Pt5Ru (Cmmm) was studied in r²SCAN, where its mass per unit volume equals 19.82 g/cm³, its average distance from each atom to its closest neighbor equals 2.745 Å, its unit-cell edge length a equals 3.899 Å, its lattice constant b equals 11.82 Å, its unit-cell parameter c equals 3.912 Å and its average nearest-neighbor distance at the 12-coordinate Ru site equals 2.752 Å. Ti7Cu4Co (Cmm2) was studied in r²SCAN, where its mass per unit volume equals 6.071 g/cm³, its average distance from each atom to its closest neighbor equals 2.467 Å, its unit-cell edge length a equals 4.761 Å, its lattice constant b equals 8.402 Å, its unit-cell parameter c equals 8.863 Å and its average distance from the Ti site to its first coordination shell equals 2.750 Å. Within r2SCAN+D3(BJ), C8O4S2 (Pnnm) is found to have a mass per unit volume of 1.884 g/cm³, an average distance from each atom to its closest neighbor of 1.324 Å, a unit-cell parameter c of 11.17 Å and an average nearest-neighbor distance at the 2-coordinate S site of 1.724 Å. Within HSE06, SnCd2Se3S (Cc) is found to have a mass per unit volume of 4.979 g/cm³, an average distance from each atom to its closest neighbor of 2.507 Å, a unit-cell edge length a of 12.29 Å, a lattice constant b of 8.152 Å, a unit-cell parameter c of 8.155 Å and an angle between the a and c axes of the conventional cell of 90.74 degrees. MgPbSeTe (Pmn2_1) was studied in r²SCAN, where its mass per unit volume equals 5.824 g/cm³, its average distance from each atom to its closest neighbor equals 2.733 Å, its unit-cell edge length a equals 4.484 Å, its lattice constant b equals 11.31 Å, its unit-cell parameter c equals 4.927 Å and its average nearest-neighbor distance at the 4-coordinate Pb site equals 3.148 Å. Within PBEsol, CuEuAs (P4/nmm) is found to have a mass per unit volume of 8.259 g/cm³, an average distance from each atom to its closest neighbor of 2.701 Å, a unit-cell edge length a of 4.149 Å, a unit-cell parameter c of 6.783 Å and a shortest Cu nearest-neighbor distance of 2.546 Å. Within r²SCAN, TaAg2LiSe4 (I-4) is found to have a mass per unit volume of 5.736 g/cm³, an average distance from each atom to its closest neighbor of 2.491 Å, a unit-cell edge length a of 5.988 Å, a unit-cell parameter c of 11.62 Å and an average nearest-neighbor distance at the 4-coordinate Ta site of 2.410 Å. Zn4Mg3Si2 (P-62m) was studied in r²SCAN, where its mass per unit volume equals 4.334 g/cm³, its average distance from each atom to its closest neighbor equals 2.607 Å, its unit-cell edge length a equals 6.507 Å, its unit-cell parameter c equals 4.081 Å and its average nearest-neighbor distance at the 15-coordinate Mg site equals 3.067 Å.